{"compound": "GaN", "system": "Au atom occupying a Ga lattice site, charge +1, spin 3/2, about C3v symmetry, nucleus: Ga with 4 N at 1.94 to 1.95 Å, 5.52 Å from the atom with the most spin, mean of 3 alike", "method": "r²SCAN on HSE06 geometries", "quadrupole coupling eQVzz/h of ⁶⁹Ga [MHz]": 2.00, "net spin on the atom (in its Voronoi cell) [electrons]": -0.001}